First-principles data

With vdW-DF-C09, we obtain for AlTe in Fm-3m (+1.5% uniaxial strain along [001]) a calculated energy gap of 0.00 eV.
Calculations on AgCd5 in P-6m2 with vdW-DF-cx yield a calculated energy gap of 0.00 eV.
With HISS+SOC, we obtain for ordered Mg0.4Hg0.2Zn0.4Se in I-4m2 (at p = 1.5 GPa) a calculated energy gap of 2.24 eV.
Calculations on zincblende Sn0.5Ge0.5 (under biaxial strain of +4.5% in the (001) plane, other dimensions fixed) with r2SCAN yield a calculated energy gap of 0.00 eV.
Calculations on AsMgPSn in R3m with HSE06 yield a calculated energy gap of 0.44 eV.
Calculations on Ca3Al in P-6m2 with r2SCAN+D3(BJ) yield a calculated energy gap of 0.00 eV.
With HSE06, we obtain for HfMg in P4/nmm a calculated energy gap of 0.00 eV.
With HSE06, we obtain for AsCaNi4P2 in P4/mmm a calculated energy gap of 0.00 eV.
Calculations on Al2MoNi in Fm-3m with PBEsol yield a calculated energy gap of 0.00 eV.
With r2SCAN, we obtain for CuHfTi in I4mm (uniaxial strain ∥ [100]: -1.5%) a calculated energy gap of 0.00 eV.
With HSE06, we obtain for AlCuF5 in Immm a calculated energy gap of 4.29 eV.
Calculations on As2CaGeO8 in C2/m with GW (G0W0 from HSE06) yield a calculated energy gap of 6.19 eV.
Calculations on rocksalt barium monotelluride with B3PW91 yield a calculated energy gap of 2.42 eV.
With HSE12s, we obtain for CaCdSi in F-43m a calculated energy gap of 0.90 eV.
With r2SCAN0, we obtain for RbCdYBr3Cl3 in P1 a calculated energy gap of 5.99 eV.
With HISS+SOC, we obtain for PbHgS2 in P21/m (on the lattice of PbSnS2) a calculated energy gap of 1.04 eV.
With DD-r2SCANH, we obtain for rhombohedral tetraaluminium tricarbide (-2% (10-10) biaxial strain) a calculated energy gap of 2.19 eV. Experimentally, unstrained Al4C3 (R-3m) has a band gap of 3.0 eV (approximate value).
Calculations on NaRbS in P4/nmm (uniaxial strain ∥ [001]: -1%) with PBEsol+D3(BJ) yield a calculated energy gap of 2.62 eV.
Calculations on Ge6SSe2Te3 in C2 with HSE06 yield a calculated energy gap of 0.41 eV.
Calculations on Au2CuGa3Sn3Zr3 in P-1 (-2% (010) biaxial strain) with MS-PBEl yield a calculated energy gap of 0.00 eV.
With HSE06, we obtain for Mg2O3V in Immm a calculated energy gap of 3.27 eV.
Calculations on NaTe2Tl in R-3m with N12-SX yield a calculated energy gap of 0.00 eV.
Calculations on Hf2NTa in Cmmm with HSE06 yield a calculated energy gap of 0.00 eV.
Calculations on Bi3SbTe6 in Cm with MGGAC yield a calculated energy gap of 0.87 eV.
With DSH, we obtain for ordered Na2AgBr0.5Cl2.5 in Cmmm a calculated energy gap of 4.99 eV.
With LDA, we obtain for ilmenite-type zinc metasilicate in R-3 (uniaxial strain ∥ [1-100]: -1.5%) a calculated energy gap of 3.95 eV.
Calculations on Ba2PbSe4Sr in P2/m with evGW0@r2SCAN yield a calculated energy gap of 3.21 eV.
Calculations on NiAs-type chromium(II) telluride with PBEsol yield a calculated energy gap of 0.00 eV. When it is measured, the band gap is 0 eV (B8_1 (NiAs type), metallic, no gap).
With PBEsol+DMFT, we obtain for GaIrTiZn in F-43m a calculated energy gap of 0.31 eV.
With HSE06, we obtain for CdPb4S2Se3 in Imm2 (at the lattice parameters of CdHg4S2Se3) a calculated energy gap of 0.35 eV.
Calculations on CGe5Si2 in Cmm2 with sX-LDA yield a calculated energy gap of 0.00 eV.
With r2SCAN, we obtain for In2GaAlP2As2 in Cm a calculated energy gap of 1.05 eV.